* clean a-InGaZnO4 slab, surface Zn atom (bonded to 3 O, and to Cl of the adsorbate; 1.5 Å below the adsorbate-free surface's top heavy atom; one of 2 alike) beside reacted SiMe3Cl (split into C3H9Si (on O) and Cl (on Zn)), at a coverage of 0.86/nm²: r²SCAN+rVV10 (remark: one small patch, and a learned potential made the glass; other products may be lower) smallest bond length d(Zn–O) 1.90 angstrom, longest Zn-O bond distance 2.04 angstrom, surface–adsorbate Zn–Cl bond length 2.29 angstrom